{"compound": "Ir", "space_group": "Fm3̄m", "system": "interstitial chlorine atom, lowest-energy site, Cl coordinated by 4 Ir", "method": "r2SCAN", "smallest ħω of the three localized Cl modes in a rigid host lattice [meV]": 64, "energy quantum of the second-highest of the three localised chlorine vibrations with the host held fixed [meV]": 64, "highest vibrational mode energy ħω of Cl (host atoms fixed) [meV]": 64}
{"compound": "TaN", "space_group": "P6̄2m", "system": "interstitial chlorine atom, other low-energy position, Cl in place of a host N pushed off-site, Cl neighbors Ta ×5 and N ×6, Cl offset 0.16 Å from the nearest regular N lattice site", "method": "r2SCAN", "smallest ħω of the three localized Cl modes in a rigid host lattice [meV]": 48, "energy quantum of the second-highest of the three localised chlorine vibrations with the host held fixed [meV]": 52, "highest vibrational mode energy ħω of Cl (host atoms fixed) [meV]": 60}
{"compound": "W", "space_group": "Im3̄m", "system": "Cl–vacancy complex, Cl coordinated by 9 W", "method": "r2SCAN", "smallest ħω of the three localized Cl modes in a rigid host lattice [meV]": 25, "energy quantum of the second-highest of the three localised chlorine vibrations with the host held fixed [meV]": 25, "highest vibrational mode energy ħω of Cl (host atoms fixed) [meV]": 26}
{"compound": "Al₂Cu", "space_group": "I4/mcm", "system": "chlorine hopping between interstitial positions, highest-lying saddle configuration for diffusion in 3D, chlorine neighboured by 2 Al and 2 Cu, host aluminum dislodged from lattice sites", "method": "r2SCAN", "lower local-mode energy ħω_⊥ of chlorine transverse to the path (frozen host) [meV]": 24, "higher vibrational energy ħω of Cl perpendicular to the migration path (host atoms fixed) [meV]": 39}
{"compound": "Al₂Au", "space_group": "Fm3̄m", "system": "interstitial chlorine atom, a further low-energy defect structure, host Al shifted out of lattice positions, 2 Al and 2 Au around the Cl atom, which lies 1.67 Å from the closest ideal Al site", "method": "r2SCAN", "smallest ħω of the three localized Cl modes in a rigid host lattice [meV]": 17, "energy quantum of the second-highest of the three localised chlorine vibrations with the host held fixed [meV]": 33, "highest vibrational mode energy ħω of Cl (host atoms fixed) [meV]": 37}
{"compound": "TiSi₂", "space_group": "Fddd", "system": "interstitial chlorine atom, lowest-energy site, Cl kicks out Si and occupies its site, Cl coordinated by 5 Ti and 10 Si, host Si displaced off-lattice", "method": "r2SCAN", "smallest ħω of the three localized Cl modes in a rigid host lattice [meV]": 27, "energy quantum of the second-highest of the three localised chlorine vibrations with the host held fixed [meV]": 27, "highest vibrational mode energy ħω of Cl (host atoms fixed) [meV]": 30}
{"compound": "TaC", "space_group": "Fm3̄m", "system": "chlorine trapped by the carbon vacancy, Cl coordinated by 6 Ta and 12 C", "method": "r2SCAN", "smallest ħω of the three localized Cl modes in a rigid host lattice [meV]": 39, "energy quantum of the second-highest of the three localised chlorine vibrations with the host held fixed [meV]": 39, "highest vibrational mode energy ħω of Cl (host atoms fixed) [meV]": 39}
{"compound": "Mo3Al", "space_group": "Pm-3n", "system": "Cl migration by the interstitial mechanism, at the highest saddle for diffusion in three dimensions, Cl next to 1 Al and 3 Mo", "method": "r2SCAN", "lower local-mode energy ħω_⊥ of chlorine transverse to the path (frozen host) [meV]": 47, "higher vibrational energy ħω of Cl perpendicular to the migration path (host atoms fixed) [meV]": 63}
{"compound": "Ta", "space_group": "Im3̄m", "system": "Cl–vacancy complex, Cl coordinated by 5 Ta", "method": "r2SCAN", "smallest ħω of the three localized Cl modes in a rigid host lattice [meV]": 27, "energy quantum of the second-highest of the three localised chlorine vibrations with the host held fixed [meV]": 29, "highest vibrational mode energy ħω of Cl (host atoms fixed) [meV]": 29}